Ca3YAl8 (space group P3m1) by HSE06 hybrid DFT => electronic density of states near the Fermi level (within about 0.4 eV) 0.437 states/eV per atom
ScNbFeGe2 (space group C2/m) by r2SCAN+rVV10 (remark: doubtful: the average over energy may be far from the value at the Fermi level itself, and can even change the other way) => electronic density of states near the Fermi level (within about 0.4 eV) 0.667 states/eV per atom